DFT results

[r2SCAN+rVV10] a 3-atom Re cluster on α-cristobalite SiO2(101) with 2.4 OSiMe3 and 2.4 OH per nm² (remark: this method missed its lab check; reactions weren't searched for, so a lower one may exist): energy of the surface-bond-breaking configuration relative to the lowest-energy intact configuration = -3.20 eV